DFT results

[HSE12s] Sc5RhAu4 in P4/mmm, (110) surface, 7.0 Å film (remark: doubtful: it includes the strain energy of another functional's geometry): E_surf = 1.26 J/m²
[PET-MAD-S 1.6 (machine-learned potential)] InGaSb₂ in No. 31, (010) facet, 18.0 Å slab: E_surf = 0.49 J/m²
[HSE06] ZnSnPSb in No. 9, (010) facet, 12.7 Å slab: E_surf = 0.58 J/m²
[mBEEF] SrPdAl₃ in No. 107, (100) facet, 10.8 Å slab (remark: doubtful: it includes the strain energy of another functional's geometry): E_surf = 1.06 J/m²